First-principles data

Task: estimate the r2SCAN+rVV10 result for NH2 adsorbed on aminated monoclinic HfO2(001), with 3.8 bridging NH2 and 3.8 bridging OH per nm² (molecular adsorption, coverage 0.95 nm⁻²) (remark: the surface is metastable, as it has a lower form).
Answer: shortest adsorbate–surface N–Hf distance 2.25 Å and largest N-H bond length change, adsorbed minus free molecule -0.010 Å

Q: What does rev-vdW-DF2 give for NH₂/HfSi(210) (Si termination, lattice parameters b < c < a)?
A: The shortest N-Hf distance (adsorbate N, surface Hf) is 2.24 Å and the longest N-H bond length in the adsorbate is 1.03 Å.